First-principles data

At the r2SCAN+rVV10 level, the 180° domain wall on (100) in polar orthorhombic (Pca21) HfO2 (with the tetragonal pattern reversed and the polar layers in register, strained across the polar axis by +1.5% along a and 0% along b) shows a mean Hf bond length in the bulk-like region of a domain of 2.151 Å, an average bond length of Hf at the domain wall of 2.161 Å and a d$_{mean}$(Hf) at the domain-wall-motion transition state of 2.152 Å.